Computed values

Within DFT-r2SCAN, Cd2As3I in C2/c (-1% biaxial strain in the (010) plane) is found to have a calculated VBM–CBM gap of 1.09 eV.
Cu4Ni5Ge2Sb in P3m1 was studied in DFT (LDA), where its DOS within ~0.4 eV of E_F equals 0.505 states/eV per atom.
Within DFT-PBEsol, AlLaBaO4 in I4mm is found to have a compression modulus of 147 GPa.
FePdSrAs2 in F222 (+1.6% uniaxial strain along [001]) was studied in DFT (LDA), where its DOS within ~0.4 eV of E_F equals 0.624 states/eV per atom and its highest spin magnetic moment among all atomic sites equals 2.075 Bohr magnetons.
Mn3Pt5 in P2/m (+1% biaxial strain in the (001) plane, other dimensions held) was studied in DFT-PBEsol, where its DOS within ~0.4 eV of E_F equals 0.682 states/eV per atom, its highest spin magnetic moment among all atomic sites equals 3.672 Bohr magnetons, its elastic strain energy equals 4.241 meV/atom and its avg. in-plane stress (+ = tension) equals 4.658 GPa.
Ti2Cu3 in I4/mmm (+1.5% shear strain between [001] and [100]) was studied in DFT-PBEsol, where its calculated VBM–CBM gap equals 0.00 eV.
Within DFT-PBEsol, Ga6PAs5 in R3 is found to have a ΔE_f of -0.32 eV per atom.
Within DFT-PBEsol, CaGa2Se2Te2 in Cccm is found to have a volume per atom of 27.5 Å3/atom.